First-principles data

crystal  symmetry  functional  result
BaTcF6  R-3  DFT-r2SCAN  distance between the nearest technetium and fluorine atoms 1.94 Å; distance between the nearest barium and fluorine atoms 2.80 Å
SrZnAsBr  R-3m  r2SCAN+rVV10  distance between the nearest zinc and arsenic atoms 2.56 Å; distance between the nearest strontium and bromine atoms 3.00 Å
YScZr  C2/m  DFT-r2SCAN  distance between the nearest scandium and zirconium atoms 3.15 Å; distance between the nearest yttrium and scandium atoms 3.34 Å
FeCrNb2  No. 123  DFT-r2SCAN  distance between the nearest niobium and chromium atoms 2.67 Å; distance between the nearest niobium and iron atoms 2.67 Å
PuAg2Cs3Cl8  No. 12  r2SCAN+rVV10  distance between the nearest silver and chlorine atoms 2.39 Å; distance between the nearest plutonium and chlorine atoms 2.68 Å; distance between the nearest cesium and chlorine atoms 3.22 Å
TaTi2C3  No. 62  DFT-r2SCAN  distance between the nearest titanium and carbon atoms 2.16 Å; distance between the nearest tantalum and carbon atoms 2.17 Å
La2GeBr2  No. 166  r2SCAN+rVV10  distance between the nearest lanthanum and germanium atoms 3.06 Å; distance between the nearest lanthanum and bromine atoms 3.10 Å
CsNiC2O6  No. 15  r2SCAN+U  distance between the nearest carbon and oxygen atoms 1.27 Å; distance between the nearest nickel and oxygen atoms 1.98 Å; distance between the nearest cesium and oxygen atoms 2.95 Å